Calculated properties

Formula; System; Theory; Remark; O 1s XPS binding energy shift vs. the mean over O atoms in the defect-free film [eV]
amorphous InGaZnO4; O atom (neighbours In at 2.08 Å (which has 5 O), In at 2.11 Å (5 O), In at 2.14 Å (6 O)), defect-free, quenched sample 4; HSE06 ΔSCF on r2SCAN geometries; "not checked against measurements; a learned potential made the glass"; -0.61